DFT results

With HSE06 on r2SCAN geometries, we obtain for an O atom (bonded to 2 In and 2 Zn; 3.52 Å from the defect) at interstitial H (charge -1; as a hydroxyl; nearest metals Zn at 2.5 Å, Ga at 2.6 Å, Zn at 2.6 Å, Ga at 2.8 Å and In at 2.8 Å) in InGaZnO4 (amorphous, quench rate = 270 K/ps) (remark: such values missed their lab check; a learned potential made the glass; it may ionize in a larger cell; metals trap two of the electrons, and in HSE06 such forms are almost never as stable as charge +1) a nuclear quadrupole coupling constant C_Q of ¹⁷O of 2.08 MHz.